Ga7AlC6 (space group No. 6) / HSE06 / absorption edge at α = 10 μm⁻¹ 3.274 eV / reflectivity at 589 nm 27.69 % / real part of the complex refractive index at 589 nm 3.221 / absorption index k at 589 nm 0.006 / real part of the complex refractive index at 193 nm 2.564 / absorption index k at 193 nm 2.148